DFT results

[r²SCAN] YPtZn (Pnma): mean Bader charge (Y) = 1.75 e, mean Bader charge (Pt) = -1.81 e, mean Bader charge (Zn) = 0.06 e
[r²SCAN] Au6Pd2Ta (#12): mean Bader charge (Ta) = 1.74 e, mean Bader charge (Pd) = -0.15 e, mean Bader charge (Au) = -0.24 e
[r2SCAN+U+rVV10] MnCs2GeCl6 (#225): mean Bader charge (Cs) = 0.88 e, mean Bader charge (Mn) = 1.46 e, mean Bader charge (Ge) = 1.20 e, mean Bader charge (Cl) = -0.74 e
[r²SCAN] Zr20Si13 (P2/m): mean Bader charge (Zr) = 1.21 e, mean Bader charge (Si) = -1.86 e
[r²SCAN] CrLi6H8 (#225): mean Bader charge (Li) = 0.88 e, mean Bader charge (Cr) = 1.03 e, mean Bader charge (H) = -0.78 e
[r²SCAN] Y15GdO24 (#5): mean Bader charge (Gd) = 2.12 e, mean Bader charge (Y) = 2.21 e, mean Bader charge (O) = -1.47 e
[r2SCAN+rVV10] SbS (P-3m1): mean Bader charge (Sb) = 0.84 e, mean Bader charge (S) = -0.84 e
[r²SCAN] PtPdV (#63): mean Bader charge (V) = 1.18 e, mean Bader charge (Pd) = -0.21 e, mean Bader charge (Pt) = -0.97 e
[r²SCAN] SrHF (P4/nmm): mean Bader charge (Sr) = 1.63 e, mean Bader charge (H) = -0.76 e, mean Bader charge (F) = -0.87 e
[r²SCAN] IrNiVTa (#47): mean Bader charge (Ta) = 1.13 e, mean Bader charge (V) = 0.97 e, mean Bader charge (Ni) = -0.53 e, mean Bader charge (Ir) = -1.57 e
[r2SCAN+rVV10] IrAlCl6 (#5): mean Bader charge (Al) = 2.45 e, mean Bader charge (Ir) = 1.04 e, mean Bader charge (Cl) = -0.58 e
[r²SCAN] AgRh2B (#164): mean Bader charge (Rh) = -0.14 e, mean Bader charge (Ag) = 0.03 e, mean Bader charge (B) = 0.26 e
[r²SCAN] AlSc (#55): mean Bader charge (Sc) = 1.29 e, mean Bader charge (Al) = -1.29 e
[r²SCAN] Pt4Ca2Ge3 (#64): mean Bader charge (Ca) = 1.41 e, mean Bader charge (Pt) = -0.95 e, mean Bader charge (Ge) = 0.33 e
[r²SCAN] In2TiMg (#123): mean Bader charge (Mg) = 1.52 e, mean Bader charge (Ti) = 0.83 e, mean Bader charge (In) = -1.17 e
[r²SCAN] In2AuPd3Ca2 (#156): mean Bader charge (Ca) = 1.40 e, mean Bader charge (Pd) = -0.83 e, mean Bader charge (Au) = -1.03 e, mean Bader charge (In) = 0.36 e
[r²SCAN] MnMgRb2H6 (#164): mean Bader charge (Rb) = 0.80 e, mean Bader charge (Mg) = 1.63 e, mean Bader charge (Mn) = 0.62 e, mean Bader charge (H) = -0.64 e
[r²SCAN] SnHf2 (#65): mean Bader charge (Hf) = 0.69 e, mean Bader charge (Sn) = -1.38 e
[r²SCAN] ScRhPtAu (Pmmm): mean Bader charge (Sc) = 1.68 e, mean Bader charge (Rh) = -0.37 e, mean Bader charge (Pt) = -0.75 e, mean Bader charge (Au) = -0.56 e
[r2SCAN+rVV10] BiHg2K2 (#71): mean Bader charge (K) = 0.76 e, mean Bader charge (Hg) = -0.41 e, mean Bader charge (Bi) = -0.69 e
[r²SCAN] tugtupite (AlBeNa4Si4O12Cl): mean Bader charge (Na) = 0.89 e, mean Bader charge (Be) = 1.77 e, mean Bader charge (Al) = 2.58 e, mean Bader charge (Si) = 3.34 e, mean Bader charge (O) = -1.70 e, mean Bader charge (Cl) = -0.87 e
[r²SCAN] LaZnSn (P63/mmc): mean Bader charge (La) = 1.45 e, mean Bader charge (Zn) = -0.37 e, mean Bader charge (Sn) = -1.08 e
[r²SCAN] Ba3Pd4Zn7 (C2/m): mean Bader charge (Ba) = 1.21 e, mean Bader charge (Pd) = -0.89 e, mean Bader charge (Zn) = -0.01 e
[r²SCAN] GaNbLa (#129): mean Bader charge (La) = 1.21 e, mean Bader charge (Nb) = 0.27 e, mean Bader charge (Ga) = -1.48 e